Simulation summary

DFT (r2SCAN) predicts that SrPdGe (P2<sub>1</sub>3) has an average atomic basin volume of strontium from Bader analysis of 20.6 Å³, an average atomic basin volume of palladium from Bader analysis of 27.3 Å³ and an average atomic basin volume of germanium from Bader analysis of 25.1 Å³. DFT (r2SCAN) gives Hf<sub>2</sub>TiPd<sub>4</sub>As<sub>4</sub> (Pm) an average atomic basin volume of hafnium from Bader analysis of 13.7 Å³, an average atomic basin volume of titanium from Bader analysis of 10.8 Å³, an average atomic basin volume of palladium from Bader analysis of 18.0 Å³ and an average atomic basin volume of arsenic from Bader analysis of 20.7 Å³. DFT (r2SCAN) gives BaCuAl2 (R-3m) an average atomic basin volume of barium from Bader analysis of 31.7 Å³, an average atomic basin volume of copper from Bader analysis of 27.9 Å³ and an average atomic basin volume of aluminum from Bader analysis of 19.8 Å³. DFT (r2SCAN) gives ScHf<sub>2</sub>P<sub>3</sub> (Pnma) an average atomic basin volume of scandium from Bader analysis of 10.3 Å³, an average atomic basin volume of hafnium from Bader analysis of 13.3 Å³ and an average atomic basin volume of phosphorus from Bader analysis of 23.8 Å³. r2SCAN+U predicts that Sr<sub>2</sub>TiNbO<sub>6</sub> (P4/mmm) has an average atomic basin volume of strontium from Bader analysis of 16.1 Å³, an average atomic basin volume of titanium from Bader analysis of 7.0 Å³, an average atomic basin volume of niobium from Bader analysis of 9.2 Å³ and an average atomic basin volume of oxygen from Bader analysis of 12.9 Å³. r2SCAN+rVV10 predicts that C<sub>6</sub>H<sub>14</sub>N<sub>8</sub>NiO<sub>2</sub> (P2<sub>1</sub>/c) has an average atomic basin volume of nickel from Bader analysis of 11.7 Å³, an average atomic basin volume of carbon from Bader analysis of 7.8 Å³, an average atomic basin volume of oxygen from Bader analysis of 14.8 Å³, an average atomic basin volume of nitrogen from Bader analysis of 12.1 Å³ and an average atomic basin volume of hydrogen from Bader analysis of 5.7 Å³. r2SCAN+rVV10 predicts that Tl<sub>3</sub>Mg<sub>2</sub>SbTe<sub>6</sub> (C2/m) has an average atomic basin volume of thallium from Bader analysis of 28.3 Å³, an average atomic basin volume of magnesium from Bader analysis of 7.0 Å³, an average atomic basin volume of antimony from Bader analysis of 25.1 Å³ and an average atomic basin volume of tellurium from Bader analysis of 40.2 Å³. DFT (r2SCAN) gives Sc3Zr3FeTe2 (P-62m) an average atomic basin volume of scandium from Bader analysis of 13.4 Å³, an average atomic basin volume of zirconium from Bader analysis of 20.6 Å³, an average atomic basin volume of iron from Bader analysis of 25.5 Å³ and an average atomic basin volume of tellurium from Bader analysis of 34.3 Å³. DFT (r2SCAN) gives Y<sub>2</sub>CoNi<sub>3</sub>Si<sub>4</sub> (P-4m2) an average atomic basin volume of yttrium from Bader analysis of 14.1 Å³, an average atomic basin volume of cobalt from Bader analysis of 14.0 Å³, an average atomic basin volume of nickel from Bader analysis of 14.9 Å³ and an average atomic basin volume of silicon from Bader analysis of 14.9 Å³. r2SCAN+U+rVV10 gives ZnCr<sub>2</sub>F<sub>12</sub> (P-1) an average atomic basin volume of zinc from Bader analysis of 8.3 Å³, an average atomic basin volume of chromium from Bader analysis of 5.8 Å³ and an average atomic basin volume of fluorine from Bader analysis of 13.0 Å³. DFT (r2SCAN) predicts that YMgGaSn (Pmmm) has an average atomic basin volume of yttrium from Bader analysis of 17.1 Å³, an average atomic basin volume of magnesium from Bader analysis of 8.0 Å³, an average atomic basin volume of gallium from Bader analysis of 28.6 Å³ and an average atomic basin volume of tin from Bader analysis of 36.0 Å³. r2SCAN+U predicts that brownmillerite Sr<sub>2</sub>Fe<sub>2</sub>O<sub>5</sub> (Ima2) has an average atomic basin volume of strontium from Bader analysis of 16.1 Å³, an average atomic basin volume of iron from Bader analysis of 9.1 Å³ and an average atomic basin volume of oxygen from Bader analysis of 14.4 Å³. DFT (r2SCAN) predicts that V<sub>2</sub>Rh<sub>3</sub>In (P4/mmm) has an average atomic basin volume of vanadium from Bader analysis of 9.7 Å³, an average atomic basin volume of rhodium from Bader analysis of 17.6 Å³ and an average atomic basin volume of indium from Bader analysis of 15.4 Å³. DFT (r2SCAN) predicts that NbFeRh<sub>2</sub> (P4/mmm) has an average atomic basin volume of niobium from Bader analysis of 12.5 Å³, an average atomic basin volume of iron from Bader analysis of 11.4 Å³ and an average atomic basin volume of rhodium from Bader analysis of 16.6 Å³. DFT (r2SCAN) predicts that TiFe14Ge (Cmmm) has an average atomic basin volume of titanium from Bader analysis of 9.4 Å³, an average atomic basin volume of iron from Bader analysis of 12.0 Å³ and an average atomic basin volume of germanium from Bader analysis of 15.4 Å³. r2SCAN+rVV10 predicts that K2LaCeS4 (potassium lanthanum cerium sulfide) (P2/m, #10) has an average atomic basin volume of potassium from Bader analysis of 21.3 Å³, an average atomic basin volume of lanthanum from Bader analysis of 21.4 Å³, an average atomic basin volume of cerium from Bader analysis of 20.7 Å³ and an average atomic basin volume of sulfur from Bader analysis of 35.4 Å³.